Y6FeTe2 (P-62m) | HSE12s | mean density of states in a window of roughly ±0.4 eV centred on EF 0.701 states/eV per atom | spin polarisation of the electronic states near the Fermi level 12.56 % | maximum atom-resolved spin moment 3.140 μB
monoclinic InGaNAs (Cm) | WC | mean density of states in a window of roughly ±0.4 eV centred on EF 0.131 states/eV per atom
HfAgZn (P-62m), neutral Ag-on-Hf antisite, 27-atom cell | r2SCAN-L | mean density of states in a window of roughly ±0.4 eV centred on EF 0.604 states/eV per atom
ZrMoCN (P3), Sn substituting for Zr (3-fold site), 1 in 9 | revTPSS | mean density of states in a window of roughly ±0.4 eV centred on EF 0.409 states/eV per atom
tetragonal Si8C2Sn5Ge (I-42m) | GGA-PBEsol | mean density of states in a window of roughly ±0.4 eV centred on EF 0.269 states/eV per atom
pseudolyonsite (copper(II) orthovanadate), Ru atom occupying a vanadium lattice site (Ru_V), 1 in every 4 substituted | GGA-PBEsol (remark: not the ground state; doubtful: the moment doesn't fit the electron count, so bands are partly filled on this k-mesh) | mean density of states in a window of roughly ±0.4 eV centred on EF 0.352 states/eV per atom | spin polarisation of the electronic states near the Fermi level -4.94 % | net μ_spin per cell 0.777 μB | maximum atom-resolved spin moment 0.464 μB
orthorhombic Sc4PtAu3 (Pmmm), neutral Au monovacancy (V_Au) (8-fold site), periodic cell with 32 atoms | BEEF-vdW | mean density of states in a window of roughly ±0.4 eV centred on EF 0.859 states/eV per atom
orthorhombic Si4C3Ge (Pmn21) | r²SCAN | mean density of states in a window of roughly ±0.4 eV centred on EF 0.114 states/eV per atom
WAl3 (Pmm2), neutral W vacancy, 32-atom cell | r²SCAN | mean density of states in a window of roughly ±0.4 eV centred on EF 0.269 states/eV per atom
Mg2Hf2Pt3 (R-3m) | HISS | mean density of states in a window of roughly ±0.4 eV centred on EF 0.315 states/eV per atom
rock salt hafnium nitride, Pd atom occupying a Hf lattice site (Pd_Hf), 1 in every 16 substituted | GGA-PBEsol | mean density of states in a window of roughly ±0.4 eV centred on EF 0.289 states/eV per atom
rhombohedral Ti3Ta2Al2C3 (R3m), neutral Ti monovacancy (V_Ti) (site 2 of 3), periodic cell with 40 atoms | r2SCAN+SOC | mean density of states in a window of roughly ±0.4 eV centred on EF 0.333 states/eV per atom
Zr6Ru2LiZn3 (I4mm) | LDA (VWN) | mean density of states in a window of roughly ±0.4 eV centred on EF 0.654 states/eV per atom
trigonal TaNb2SiC4 (P3m1), neutral Ta on the Si site (Ta_Si), periodic cell with 32 atoms | LAK | mean density of states in a window of roughly ±0.4 eV centred on EF 0.356 states/eV per atom
ScFe2SnO6 (R3), neutral Sc interstitial, 40-atom cell | r²SCAN (remark: doubtful) | mean density of states in a window of roughly ±0.4 eV centred on EF 0.222 states/eV per atom | net μ_spin per cell 0.582 μB
tetragonal TiPt8 (I4/mmm) | r2SCAN+SOC | mean density of states in a window of roughly ±0.4 eV centred on EF 0.816 states/eV per atom